{"compound": "Ca2N(11-20)", "space_group": "R-3m, #166", "system": "7.2 Å film", "method": "PET-MAD-S 1.6 (machine-learned potential)", "surface formation energy [J/m^2]": 0.9}